We ran optPBE-vdW on rhombohedral ordered Mg<sub>0.5</sub>Zn<sub>0.5</sub>Se (space group R3m) and found that its cell volume per atom is 25.4 Å³ per atom.